Computed values

DFT (PBE) run on Ta₃SeS₃ (Cm) (remark: doubtful: the cell and its end members may not have kept one structure) finished: energy of mixing from Ta3S4 and Ta3Se4 in the C2/m structure = 0.289 meV/atom
MACE-MPA-0 (machine-learned potential) run on Ta₃Se₃S (Cm) (remark: doubtful: the cell and its end members may not have kept one structure) finished: energy of mixing from Ta3S4 and Ta3Se4 in the C2/m structure = 31.70 meV/atom